DFT results

Within HSE06 hybrid DFT, Au4SiSe4 (I-42m) is found to have a calculated bandgap of 1.0 eV.

Ba2BiMgO6 (Fm-3m) was studied in r²SCAN+rVV10, where its calculated bandgap equals 0.0 eV.

Within HSE06 hybrid DFT, Cs2Pt3Se4 (Fmmm) is found to have a calculated bandgap of 2.2 eV.

OsSi2 (osmium disilicide) (P4/mmm) was studied in r²SCAN+rVV10, where its calculated bandgap equals 0.0 eV. As measured, OsSi2 (Cmce) has a band gap of 1.4 eV (approximate, from intrinsic conduction, high-temperature resistivity).

Within HSE06 hybrid DFT, Ca2Pt3O8 (R-3m) is found to have a calculated bandgap of 2.9 eV.

W2SiAs (P-6m2) was studied in r2SCAN meta-GGA, where its calculated bandgap equals 0.0 eV.

MoO3 (molybdenum trioxide) (C2/m) was studied in HSE06 hybrid DFT, where its calculated bandgap equals 4.3 eV. When MoO3 (orthorhombic layer structure, Pbnm, Pnma) is measured, the band gap is 3.05 eV (298 K).

Within r2SCAN meta-GGA, BaAc2O4 (I-42d) is found to have a calculated bandgap of 4.1 eV.